Computed values

With transition-state theory on optB88-vdW//r2SCAN+rVV10 (no better than guessing on published processes), we obtain for the initial uptake of tricarbonyl(trimethylenemethane)ruthenium after the inhibitor butylphosphonic acid (100 Pa; a full layer wherever it stays) on bare Ru(0001) versus amorphous TiO2 with 4.1 OH per nm² (precursor at 10 Pa) (remark: r2SCAN+rVV10 missed its lab check on sticking probabilities; first steps on ideal surfaces, not a film's selectivity; one patch of a glass that a learned potential made; this approach missed its lab check on selectivity; uptake on Ru(0001) is rough; uptake on TiO2 may be too high) a log10 of the Ru(0001)/TiO₂ uptake rate ratio at 150 °C of -50.2 and a log10 of the Ru(0001)/TiO₂ uptake rate ratio at 250 °C of -40.6.